Computed values

- Pb₄Sn₄Se₂Te₅S (No. 12): HSE06 hybrid DFT cell volume per atom 31.1 Å3/atom